| compound | symmetry | functional | remark | result |
|---|---|---|---|---|
| LiF(100)/MgAl₂C₂(0001) interface | - | r²SCAN+rVV10 with HSE06 band edges | - | band offset VBM(LiF) − VBM(MgAl₂C₂) -6.70 eV; band offset CBM(LiF) − CBM(MgAl₂C₂) 2.62 eV |
| cubic CdSe(110)/AgAlTe₂(110) interface | - | r²SCAN+rVV10 with HSE06 band edges | - | band offset VBM(CdSe) − VBM(AgAlTe₂) -0.671 eV; band offset CBM(CdSe) − CBM(AgAlTe₂) -1.24 eV |
| film of Ti(10-10) on LaRhO₃(110) | - | r²SCAN+rVV10 | this method failed a lab check: work of separation | ideal work of separation (W_sep) 6.31 J m-2 |
| BiFe₂Sc₅ | P4/mmm | r2SCAN | the magnetic order is undecided | site magnetic moment (max.) 0.76 Bohr magnetons; saturation magnetization 0.12 T; Fermi-level spin polarization magnitude 44 %; min(E_non-FM) − EFM -6 meV per magnetic atom |
| RuW₆C₇ | P-6m2 | r2SCAN | - | bulk modulus B0 397 GPa |
| In on BP(110) | - | r2SCAN | - | interfacial energy γ 1.37 J m-2 |
| Pt₈Nd₃Na | R3m | r²SCAN+rVV10 | - | DFT (r2SCAN+rVV10) work of adhesion to the magnesium (0001) surface 2.33 J m-2; Wad/W_coh with Mg(0001) (r²SCAN+rVV10) 1.64 |
| P21/m Ta2Se3(10-1) on Fm-3m CaO(100) | - | r²SCAN+rVV10 | - | shortest distance across the interface 2.96 Å; interfacial dipole 0.774 eV |